First-principles data

Calculations on the (111) surface of Rb2ReI6 (Fm-3m) (19.4 Å film) with SevenNet-l3i5+D3(BJ) (machine-learned potential) (remark: not the ground state) yield a surface energy γ of 0.14 J/m2.
Calculations on the (10-10) face of barium copper phosphide (Ba2Cu6P3) (#189) (thickness t = 13.3 Å) with r²SCAN yield a surface energy γ of 0.61 J/m2.
With SevenNet-0 (machine-learned potential), we obtain for the (100) surface of LaAu2Ag2 (I4/mmm) (10.0 Å film) a surface energy γ of 0.86 J/m2.
Calculations on the (100) intermetallic CaPtCuGa2 surface (#119) (thickness t = 4.1 Å) with PET-OMAD-S (machine-learned potential) yield a surface energy γ of 0.94 J/m2.
With EAM (force field), we obtain for the (100) intermetallic Zr4PtCu surface (#97) (thickness t = 13.3 Å) a surface energy γ of 1.77 J/m2.
Calculations on the (10-10) intermetallic Y2RhGa3 surface (#194) (thickness t = 14.2 Å) with r²SCAN+rVV10 yield a surface energy γ of 1.33 J/m2.
With MACE-MPA-0 (machine-learned potential), we obtain for the (110) surface of TaPd (P4/nmm) (11.6 Å film) a surface energy γ of 1.94 J/m2.
With GGA-PBEsol, we obtain for the (100) face of palladium indium antimonide (Pd7InSb2) (#139) (thickness t = 6.0 Å) a surface energy γ of 1.29 J/m2.
With EAM (force field), we obtain for the (0001) intermetallic TaMo6 surface (#166) (thickness t = 19.1 Å) a surface energy γ of 2.67 J/m2.
With r²SCAN, we obtain for the (010) face of potassium bromide (KBr2) (#12) (thickness t = 9.8 Å) a surface energy γ of 0.14 J/m2.
Calculations on the (001) face of cobalt gallium selenide (Co4GaSe8) (#216) (thickness t = 10.0 Å) with HSEsol (remark: doubtful: it includes the strain energy of another functional's geometry) yield a surface energy γ of 0.43 J/m2.
With PET-OMAD-S (machine-learned potential), we obtain for the (110) intermetallic Sc3Ir2Zn surface (#123) (thickness t = 4.5 Å) a surface energy γ of 1.50 J/m2.